Computed values

HfZr2S6 (hafnium zirconium sulfide) (P-3m1), (11-20)-oriented surface, 4.7 Å film
functional: DFT-HSE06
remark: doubtful: the cells may differ in a second way, such as a distortion that only some of them made, so their differences needn't come from the stated change
calculated band gap Eg: 1.1 eV

Ti (R-3m), (11-20) surface, 5.8 Å film
functional: DFT-HSE06
calculated band gap Eg: 0.0 eV
experiment: bulk Ti (P63/mmc): band gap = 0 eV (a metal, no gap)

SrCaSn (Pnma)
functional: DFT-HSE06
calculated band gap Eg: 0.7 eV

Y5P4S, (100)-oriented slab, about 9 Å thick ({310} on the underlying cubic axes)
functional: DFT-HSE06
calculated band gap Eg: 0.0 eV

ZrAgPdSn (F-43m)
functional: DFT-r2SCAN
calculated band gap Eg: 0.0 eV

CdZn3S3Te (Imm2)
functional: DFT-HSE06
calculated band gap Eg: 1.4 eV

Ba2CdBi2 intermetallic (Cmc21)
functional: HSEsol
calculated band gap Eg: 0.4 eV

Y6AuSe5 (C2/m), (010) surface, 6.1 Å film
functional: DFT-HSE06
calculated band gap Eg: 0.0 eV